{"compound": "4H-silicon carbide", "system": "Mg–F defect pair (Mg_{Si}–F_{C}), 4H polytype, charge 0, spin 1/2, on the hexagonal site of C and the quasi-cubic site of Si, about C1 symmetry, nucleus: Si with 3 C at 1.85 to 1.86 Å, with the most spin", "method": "r2SCAN on HSE06 geometries", "remark": "this charge is never the stable one; the isotropic part lacks core polarization", "Si-29 contact hyperfine constant [MHz]": -366, "²⁹Si anisotropic HFCC A_aniso (A∥ = A_iso + 2A_aniso) [MHz]": -61.3}